hexagonal CuIn (P63/mmc), In-site Ge (GeIn), 1 out of 12 / DFT-PBEsol (remark: doubtful) / DOS within ~0.4 eV of EF: 0.367 states/eV per atom
monoclinic NbPtS4 (P2/m) / HSE06+D3(BJ) / volume: 18.4 Å³/atom
tetragonal Rb2TiF5 (P4/mmm), F-site Br (BrF) (2-fold site), 1 out of 20 / DFT (r2SCAN) / near-EF spin polarization: 99.68 % / net magnetic moment of the simulation cell (spin only): 4 μB / maximum local spin moment: 0.760 μB
monoclinic La5YAs6 (C2/m), (010) surface, 19.3 Å thick film / DFT-PBEsol / specific surface energy: 1.20 J/m²
trigonal Mg3Cd2Zn3O8 (P3m1) / DD-r²SCANH / calculated largest energy gap near the Fermi level: 3.160 eV / calculated energy separation between the highest filled and lowest empty states: 3.160 eV
orthorhombic Ga3Al2P3Sb2 (Imm2) / hybrid DFT (HSE06) / calculated VBM–CBM gap: 1.34 eV
Bi2Si2O7 (C2/m) / hybrid DFT (HSE06) / cell parameter a: 7.068 angstrom / cell parameter along the b axis: 9.350 angstrom / lattice constant c: 4.712 angstrom / theoretical density: 6.353 g/cc / mean distance to the closest neighbouring atom: 1.748 angstrom / β angle of the conventional unit cell: 100.3 deg
trigonal SbTeBr (P3m1), isolated sheet, 1L nanosheet / rVV10 / CBM effective mass: 0.16 mₑ